Calculated properties

Task: estimate the hybrid DFT (HSE06) result for La<sub>2</sub>O<sub>2</sub>(SO<sub>4</sub>) [C2/c].
Answer: theoretical energy band gap 6.9 eV
As measured, it has a band gap of 5.3 eV (monoclinic).

Q: What does G0W0@r2SCAN, plus r2SCAN's shift by spin-orbit coupling give for CaWO4 [I41/a] (on the r2SCAN structure)?
A: The theoretical energy band gap is 6.5 eV.